Task: estimate the PBEsol on HSE06 geometries result for arsenic at the nitrogen position in AlN (aluminum nitride) (charge +1, spin 1/2, about C3v symmetry, nucleus: Al with 4 N at 1.88 to 1.90 Å, 3.61 Å from the atom with the most spin, mean of 6 alike).
Answer: quadrupole coupling eQVzz/h of ²⁷Al -1.87 MHz and net spin on the atom (in its Voronoi cell) 0.000 electrons

Task: estimate the r2SCAN on HSE06 geometries result for an oxygen–aluminum divacancy in theta-aluminium oxide (C2/m, monoclinic) (charge 0, spin 1/2, on the Al site with 4 O at a mean 1.77 Å and the O site with 3 Al at a mean 1.83 Å, about Cs symmetry, nucleus: Al with 4 O at 1.75 to 1.81 Å, 3.13 Å from the atom with the most spin, mean of 2 alike).
Answer: quadrupole coupling eQVzz/h of ²⁷Al 5.58 MHz and net spin on the atom (in its Voronoi cell) -0.001 electrons